Calculated properties

formula; space group; case; functional; remark; result
diamond cubic silicon; -; S–As defect pair (S_Si–As_Si), charge 0, spin 1/2, about Cs symmetry, nucleus: Si with 4 Si at 2.36 to 2.37 Å, 5.88 Å from the atom with the most spin, mean of 2 alike; DD-PBE0 on HSE06 geometries; the cell is far too small for this state; net spin on the atom (in its Voronoi cell) 0.008 electrons
a-HfO2 with each replaced O exchanged for 2 Br, 2.5 per nm², starting from the bare surface; -; recoil ejection of Hf from the surface, Hf pushed directly away from the surface along its normal, 3 Hf-O and 4 Hf-Br bonds holding it, 1.62 Å beneath the uppermost atom, 1.19 nm² cell at 0 K; r2SCAN molecular dynamics; "not checked against measurements; may be off, as the trajectory didn't conserve energy well; it passes close to another atom; a learned potential made the glass; from the kinematics of one elastic head-on hit from behind, so not a sputtering threshold"; "minimum He ion energy to give the threshold recoil 139 eV; minimum Ne ion energy to give the threshold recoil 32.7 eV; minimum Ar ion energy to give the threshold recoil 19.9 eV; minimum Kr ion energy to give the threshold recoil 13.7 eV; minimum Xe ion energy to give the threshold recoil 12.2 eV; minimum electron energy to give the threshold recoil 608 keV"
P63mc phase of GaN incorporating 1.2×10²¹ Ti atoms per cm³ in place of 2.78% of its Ga atoms; -; periodic charge-neutral dopants, lattice of the undoped crystal from r2SCAN, site point group m, no spin-orbit coupling; TASK on r2SCAN geometries; "the same calculation in HSE06 missed its lab check; another form is close in energy, and other methods may prefer it; dopant states pin the Fermi level, so the carrier count is an estimate"; "Fermi level above the valence band edge 3.376 eV; rise of the absorption edge 0.417 eV"
layered hexagonal ZnO (flatness imposed) with an S content of 4.17% on the anion sublattice; -; fully relaxed Zn48O46S2 supercell; HSE06 on r2SCAN+rVV10 geometries; not checked against measurements; "highest filled level relative to the wurtzite phase's (aligned at the anions) 0.17 eV; lowest empty level relative to the wurtzite phase's (aligned at the anions) 0.03 eV"
beta-gallium oxide; -; vacancy–Li defect pair (V_O–Li_Ga), charge +2, spin 1, on the Ga site with 4 O at a mean 1.84 Å and the O site with 3 Ga at a mean 1.91 Å, about Cs symmetry, nucleus: Ga with 6 O at 1.92 to 2.06 Å, 2.02 Å from the atom with the most spin, mean of 2 alike; r2SCAN on HSE06 geometries; -; net spin on the atom (in its Voronoi cell) -0.007 electrons
wurtzite aluminum nitride; -; Al-site Pt, charge -2, spin 1/2, about C1 symmetry, nucleus: N with 4 Al at 1.88 to 1.91 Å, 3.21 Å from the atom with the most spin; HSE06; the sign means little, as η is near 1; "quadrupole coupling eQVzz/h of ¹⁴N 0.15 MHz; field-gradient asymmetry η 0.91"
rhombohedral LaAlO3; R-3c; Li on La's site, in the growth that favours it most, with chemical potentials relative to the elements of -2.97 eV for Li and -8.05 eV for La; r2SCAN with HSE06 band edges; not checked against measurements; "formation energy with Fermi level at valence band top (charge 0) 4.44 eV; formation energy with Fermi level at valence band top (charge -2) 5.68 eV; formation energy with Fermi level in mid gap 0.37 eV"
Ta(NH3)Cp2 adsorbed on N-terminated ε-TaN(10-11); -; -; RPBE//rev-vdW-DF2; the same calculation in rev-vdW-DF2 missed its lab check; formation energy (against Ta(s), CH4(g), NH3(g) and H2(g)) 11.88 eV
Zn substituting for Cu at the coincidence interface of Al-terminated θ-CuAl2(001) with TiN(001); -; one solute atom per 0.72 nm², matched at 1:4 surface cells, rotated by 0°, TiN strained by 0.3% and 0.3%; PBEsol; "the same calculation in r2SCAN missed its lab check; an idealized interface, with no sites tried inside the TiN"; Rice-Wang change in the work of separation per solute atom (negative if embrittling) (solute on the CuAl2 fracture surface) -0.19 eV
gaseous SiEt(NMe2)3; -; name: tris(dimethylamino)(ethyl)silane; binary-encounter-Bethe (BEB) theory on G0W0 levels//ωB97X-D3(BJ); not checked against measurements; electron energy at the peak of the ionization cross section 72 eV
fluorinated monoclinic ZrO2(001), with 7.5 bridging F per nm²; -; recoil ejection of O from the surface, kick along the outward normal to the O atom, which has 3 O-Zr bonds to the surface and lies 1.75 Å below the highest atom, 1.07 nm² cell at 0 K, one trajectory after a recoil of 12.27 eV; r2SCAN molecular dynamics; -; "rise of the O (at 43.21 fs) 3.55 Å; rise of the O (at 55.35 fs) 4.07 Å; rise of the O (at 67.43 fs) 4.50 Å; rise of the O (at 84.11 fs) 5.00 Å"
(111)-oriented CoSi2 with a bare surface ending in the atomic planes Si, Co, Si; -; "C atom (bonded to 3 H and N; C-N 1.45 Å; one of 2 alike) of intact adsorbed Ta(NMe2)5, surface concentration Γ = 0.91 nm⁻²"; PBEsol ΔSCF on r2SCAN+rVV10 geometries; "not checked against measurements; at best metastable, as a reacted form is lower; the hole is probably overscreened in this small cell; a charge-transfer final state, so the main line may lie higher"; core-level C 1s binding-energy shift (relative to C bonded to 3 H and N in gaseous Ta(NMe2)5, after adding the adsorbate-free surface's work function) 1.33 eV
CuAu-I ordered InGaAs2; P-4m2; vacancy of In next to interstitial H, In and Ga in alternate (001) planes (the real alloy is mostly random), charge -2, Cs symmetry, local vibrational mode: the highest of 3, mainly a stretch of As-H; r2SCAN; -; "anharmonic fundamental wavenumber (along this mode alone) 2039 cm-1; anharmonic first-overtone wavenumber 3959 cm-1; anharmonic fundamental wavenumber (with D in place of H) 1476 cm-1; anharmonic H/D wavenumber ratio 1.382; anharmonic change of the wavenumber (from the harmonic one) -5.3 %"
C-type (bixbyite) In2O3(111) without adsorbates; -; "F atom (in ClF; bonded to Cl) of reacted ClF3 (split into ClF2 (on In and O) and F (on In)), surface concentration Γ = 0.56 nm⁻²"; PBEsol ΔSCF on r2SCAN+rVV10 geometries; "not checked against measurements; other products may be lower; less sure, as electrons probably drifted into a level that the hole pulls down"; core-level F 1s binding-energy shift (relative to F bonded to Cl in gaseous ClF3, a mean over 3 such atoms) -2.68 eV
wurtzite zinc oxide; -; N–Ag defect pair (N_O–Ag_Zn), charge +3, spin 1/2, about Cs symmetry, nucleus: O with 1 N at 1.23 Å, 1.23 Å from the atom with the most spin; HSE06; -; "isotropic ¹⁷O hyperfine coupling a -33.0 MHz; axial ¹⁷O hyperfine coupling b (A∥ = a + 2b) -41.6 MHz; quadrupole coupling eQVzz/h of ¹⁷O -6.65 MHz; field-gradient asymmetry η 0.36; net spin on the atom (in its Voronoi cell) 0.360 electrons; net s spin on the atom (in its PAW sphere) 0.005 electrons"
(0001) surface of α-Al2O3, hydroxylated with 15.3 bridging OH per nm²; -; reaction O-H* + Al2Me6 → O-Al2Me5* + CH4 (first ligand exchange), in-plane supercell area of 1.37 nm²; r2SCAN+rVV10; not checked against measurements; "reaction energy (from the separated reactants to the separated products) -2.23 eV; reaction energy (from the separated reactants to the separated products, at the best site found) -2.37 eV; reaction energy (from the separated reactants to the adsorbed products, before desorption) -2.47 eV; desorption energy of the gaseous product 0.24 eV"
a shorted capacitor of polar (Pca21) Hf0.5Zr0.5O2 (001) between Ta-ended TaN(111) electrodes; -; 8 cation planes thick, ordered alloy, rock-salt TaN strained to fit the film, abrupt single-domain model, polarization counted from cubic fluorite, with 1/2 F added for each outermost cation at its top interface, polarized away from the top interface, at the interface that the polarization points away from; r2SCAN+rVV10; "not checked against measurements; an electrode reconstructed; the film reconstructed here"; greatest height of the film's O beyond its outermost cations 1.72 Å
low quartz (silica); -; K–B defect pair (K_i–B_Si), most stable geometry for each charge state; DD-r2SCAN; "depends on the cell's size; not checked against measurements"; "pressure coefficient of the transition level's height above the valence band (+1/0) -71 meV/GPa; pressure coefficient of the transition level's depth below the conduction band (+1/0) 200 meV/GPa"
the reaction Ir(C2H4)2(Cp)* + O* → Ir(cyclo[CCHCHCHCH])(C2H4)2* + OH* on Ir(211); -; -; harmonic transition-state theory on optB88-vdW//rev-vdW-DF2; "the same calculation in rev-vdW-DF2 missed its lab check on barriers; an adsorbate's ring lies on the surface, and has nearly left its metal; the barrier may be too low, as DFT didn't follow the whole path; the barrier may be far too high, as the path may not begin at the reactant's lowest pose"; "log10 of the forward rate constant in s⁻¹ (200 °C, per site at unit coverages) -7.6; log10 of the forward rate constant in s⁻¹ (300 °C, per site at unit coverages) -4.0; log10 of the forward rate constant in s⁻¹ (400 °C, per site at unit coverages) -1.5; log10 of the backward rate constant in s⁻¹ (300 °C, per site at unit coverages) -7.4"
monolayer puckered SnS (free-standing) containing Se_S; -; -; rev-vdW-DF2; "a lower bound, as the guest's own compounds aren't counted; not checked against measurements"; "formation energy when neutral (Sn-rich, with Se from solid Se) -0.65 eV; formation energy when neutral (S-rich, with Se from solid Se) 0.19 eV"
V_O near the Al2O3/GaAs(001) interface (Ga-terminated GaAs); -; 0.1 Å into the amorphous Al2O3 from interface 2, the lower cation-terminated (001) face of GaAs against Al2O3, at a site bonded to 1 Al + 2 Ga; HISS; "one site in one model; a lower structure may be missing; the same calculation in HSE06 missed its lab check"; transition level above valence band of GaAs (+2/0) 0.29 eV
argutite (germanium dioxide); -; Ge-site vanadium, most stable geometry for each charge state; r2SCAN; "the supercell may bias an open shell's anisotropy; not checked against measurements"; "lowest principal value of the elastic dipole (positive if it expands the crystal) (charge 0) 0.9 eV; middle principal value of the elastic dipole (positive if it expands the crystal) (charge 0) 2.5 eV; highest principal value of the elastic dipole (positive if it expands the crystal) (charge 0) 4.9 eV"
Si2H6 adsorbed on Ru/Si-terminated CsCl-type RuSi(110) precovered with 13.4 O per nm²; -; 0.97 nm² cell; rev-vdW-DF2; "the surface itself rearranges; it may split as it lands; the layer has a lower arrangement that the search missed; may include a further rebuilding of the surface"; "longest Si-H bond length within the adsorbate 1.50 Å; Si-Si bond length within the adsorbate 2.35 Å"
diamond(111), with one H on each top C atom; -; "Zn atom (in C2H5Zn; bonded to C, and to C of the surface) of the adsorbed product of the step C-H* + ZnEt2 → C-ZnEt* + C2H6, coverage 1.14 per nm²"; PBEsol ΔSCF on r2SCAN+rVV10 geometries; "not checked against measurements; the product may have lower forms"; core-level Zn 2p3/2 binding-energy shift (relative to Zn bonded to 2 C in gaseous ZnEt2) -2.11 eV